First-principles data

a-Si3N4 slab terminated by NH2 (4.3 nm⁻²) and NH (4.3 nm⁻²), reaction [C5H9O2]* + Mo(CO)6 → [C5H9O2]Mo(CO)5* + CO at a full inhibitor layer of pivalic acid (bound by tBuCOOH + NH2* → C5H9O2* + NH3; 3.4 per nm²), 1.16 nm² supercell, gas pressure 10 Pa
functional: transition-state theory on r2SCAN+rVV10
remark: not checked against measurements; from a constrained structure, not a true saddle; its edge-sharing tetrahedra may be unusually reactive; one patch of a glass that a learned potential made; the slab has a lower form; with estimated vibrations
E_a(from adsorbed state, 250 °C) in the Arrhenius rate law: 1.70 eV
log10(A / s⁻¹) for the reaction from the adsorbed state at 250 °C: 12.2
log10 k_fwd (k_fwd in s⁻¹, adsorbed reactant) at 250 °C: -4.1
log10(k_rev/s⁻¹) at 250 °C: 12.5
log10 of the reaction probability per impingement at T = 250 °C: -18.1

β-Ga2O3 (C2/m) with 5.56% F occupancy of the O sublattice (N_F = 3.2×10²¹ cm⁻³), ordered array of neutral impurities, 3 nearest-neighbor Ga of which 1 tetrahedral, pure host's r2SCAN lattice, local symmetry C_s, spin-orbit coupling neglected
functional: r2SCAN
remark: not checked against measurements; another form is close in energy, and other methods may prefer it
electron Fermi energy (E_F − E_c) with the donors replaced by host atoms and their electrons compensated by jellium: 1.909 eV

w-Al0.67Sc0.33N:La with La at 16.7% of cation sites, (0001) layer under equibiaxial strain of +2%, one Al24Sc16La8N48 special quasi-random cell, domain-wall-free polarity inversion through the h-BN-like layered structure
functional: r2SCAN
remark: not checked against measurements
activation barrier for ferroelectric switching: 183.6 meV per formula unit
relative energy of the reversed state (initial state = 0, dopants not redistributed): 8.2 meV per formula unit
spontaneous polarization P_s (half the switched charge along c): 84.0 μC cm⁻²

isolated slab of 2 cation layers cleaved from bulk rutile GeO2 (P42/mnm) along the (100) plane, adsorbate-free
functional: HSE06 on r2SCAN+rVV10 geometries
remark: not checked against measurements; the film left that phase as it relaxed, and what it became depends on the search
surface excess energy per unit area relative to the parent crystal, averaged over both sides: 0.501 J/m^2
total energy referenced to the bulk rutile structure (space group P42/mnm): 396.2 meV per cation
abs(E_vac(top face) − E_vac(bottom face)): 0.00 eV

Al(C2H5)3Cl adspecies on the Al termination of RuAl(100)
functional: optB88-vdW//rev-vdW-DF2
remark: the same calculation in rev-vdW-DF2 missed its lab check; a pose with a barely broken bond is lower; some starts fell apart, so it may be short-lived
E_form using solid Al and CH4, HCl and H2 gases as references: 0.69 eV

gaseous CuH(acac), name: (acetylacetonato)hydridocopper
functional: r2SCAN-D4//ωB97X-D3(BJ)
remark: not checked against measurements
vertical ionization energy: 8.67 eV
adiabatic IP (cation undergoes rearrangement): 6.99 eV

oxidative addition (OA) saddle point of the gas-phase reaction Ru(CO)3 + CH3CH2I → Ru(C2H5)I(CO)3, singlet pathway
functional: ωB97X-D3(BJ)
absolute value of the imaginary frequency: 101 1/cm
length of the additional Ru-H bond between the two reactants: 1.78 Å
Mayer bond order of the extra ruthenium–hydrogen bond connecting the two reactant fragments: 0.35
Hirshfeld fragment charge (first reactant): -0.02 e

aniline adsorbed on bare Ti(0001), coverage 0.84 per nm², intact
functional: r2SCAN+rVV10
remark: the slab's magnetism is unchecked; the slab's magnetism is probably much exaggerated
shortest C_ads–Ti_surf bond distance: 2.22 Å
shortest N_ads–Ti_surf bond distance: 2.27 Å
maximum adsorption-induced C–C bond length change: 0.141 Å
largest Δd(C-N) on adsorption: 0.070 Å
largest Δd(C-H) on adsorption: 0.021 Å

hexagonal gallium(III) nitride, N_i defect, charge state +2, C1 symmetry, close to Cs
functional: PBEsol at r2SCAN's lattice
length of the defect's N-N bond: 1.200 Å

BN [F-43m], Mn on B's site at the intrinsic stacking fault on (111), charge -1
functional: r2SCAN
remark: not checked against measurements
dopant segregation energy at the site closest to the fault plane, taken from the side of the polar fault with the lower dopant energy, negative values meaning segregation is favored: -0.307 eV

peroxo defect of charge +2 arising from hole self-trapping in noncrystalline In-Ga oxide (In:Ga molar ratio 2:1), located within a few Å of an O atom contributing to the VBM, whose bonds were originally 1.86 and 1.87 Å to Ga and 2.15 Å to In, ε_F at the CBM, relative to the defect-free host
functional: HISS
remark: a learned potential made the glass; not checked against measurements, and a related check on crystals missed; one site in one model
formation energy in charge state +2: 3.44 eV

bixbyite indium sesquioxide [Ia-3], La_In defect, In position of site symmetry C2, charge state 0, defect density 1E20/cm³
functional: HSE06 (partly with r2SCAN force constants) + T-matrix and Boltzmann transport
remark: the same calculation in r2SCAN missed its lab check
relative reduction in κ_ph (300 K): 10 %
Δ(1/κ) at room temperature: 8.8 m K/kW